Computed values

CrNSiTi(11$\bar{2}$0) surface [R3m], 5.8 Å thick by HSE06 => DOS near E$_{F}$ (about ±0.2 eV) 0.311 states/eV per atom, spin polarization ratio near the Fermi energy -20.74 %, max. atomic spin moment m$_{s}$ 2.947 μB
wolframite-type gallium tantalate, substitutional Te impurity at the Ga site, 1 in every 4 substituted by r2SCAN => length of lattice vector a 4.683 Å, lattice parameter b 5.638 Å, unit-cell parameter c 5.099 Å, ⟨d⟩ from the doped site to its 6 NNs 2.133 Å, change in cell volume per atom 5.831 %
LaNiPt$_{4}$ [P$\bar{3}$1m], neutral vacant Pt site (8-fold site), 36-atom cell, μ$_{i}$ = μ$_{i}$(pure element) by PBEsol => formation enthalpy 2.3 eV
CaCO3-IIIb [P-1], (010) surface, 12.1 Å film by HSE06 (remark: doubtful: it includes the strain energy of another functional's geometry) => surface energy 0.4 J/m2; vs observed: CaCO3 (R-3c): surface energy 0.23 J/m² (single crystal, solid-vapour)
Ni5Cu3In4 [P2/m], neutral Cu vacancy (next to 4 In and 8 Ni), 24-atom cell by LDA => DOS near E$_{F}$ (about ±0.4 eV) 0.541 states/eV per atom
NTi$_{2}$Zn MAX phase, substitutional Au impurity at the Ti site, 6.25% Au doping by HSE06 => DOS near E$_{F}$ (about ±0.4 eV) 0.350 states/eV per atom
C$_{4}$NbZr$_{4}$, (001) thin film, ca. 9 Å thick, in the ordered crystal's own setting, outermost C sites occupied by Ge by PBEsol => mean nearest-neighbor separation 2.328 Å, thickness t measured between outermost atomic centres 8.959 Å, minimum distance d$_{min}$ from a substitution site to any atom in the rest of the slab 2.595 Å
Al$_{5}$As$_{2}$P$_{2}$Sb(11$\bar{2}$0) surface [R3m], 6.0 Å thick by PBEsol => calculated energy gap 0.0 eV
LuPPt [P$\bar{6}$m2] by BLYP => calculated energy gap 0.0 eV
Al$_{4}$MnPd$_{3}$(110) surface [P4/mmm], 4.2 Å thick by MACE-MPA-0 (machine-learned potential) => surface energy 1.3 J/m2
AsIrTe, (010) thin film, t ≈ 12 Å, outermost Te atoms replaced with S by PBEsol => calculated minimum direct energy gap 0.786 eV
CPbZr$_{2}$ MAX phase(11$\bar{2}$0) surface, 6.7 Å thick by HSE06 (remark: doubtful: it includes the strain energy of another functional's geometry) => surface energy 1.9 J/m2